Calculated properties

1. SnPtS4, sheet: LDA theoretical smallest direct gap 1.628 eV